Calculated properties

compound  case  functional  remark  molecular E<sub>ads</sub>, negative for exothermic adsorption [eV]
non-crystalline Ta<sub>2</sub>O<sub>5</sub> with 4.7 surface OH groups per square nanometer  bis(ethylcyclopentadienyl)ruthenium adsorbed, surface cell area 1.27 nm²  r²SCAN+rVV10  not checked against measurements; one patch of a glass that a learned potential made; the slab has a lower form  -1.41
clean Ru(0001)  MoCl5 adsorbed on a full inhibitor layer of (dimethylamino)trimethylsilane (bound by SiMe3(NMe2) → SiC5H14N* + ½ H2; 1.9 per nm²), surface cell area 1.57 nm²  r²SCAN+rVV10  not checked against measurements; the inhibitors move aside, over an unknown barrier  -5.16
amorphous Si<sub>3</sub>N<sub>4</sub>, surface groups: 4.3 NH<sub>2</sub>/nm² + 4.3 NH/nm²  bis(cyclopentadienyl)ruthenium adsorbed on a full inhibitor layer of acetylacetone (enol) (bound by Hacac + NH2* → C5H7O2* + NH3; 3.4 per nm²), surface cell area 1.16 nm²  HSE06-D3(BJ)//r²SCAN+rVV10  not checked against measurements; one patch of a glass that a learned potential made; the slab has a lower form  -0.62
non-crystalline SiO<sub>2</sub> with 4.1 surface OH groups per square nanometer  methoxytrimethylsilane adsorbed, surface cell area 1.45 nm²  optB88-vdW//r²SCAN+rVV10  not checked against measurements; one patch of a glass that a learned potential made; the slab has a lower form  -1.25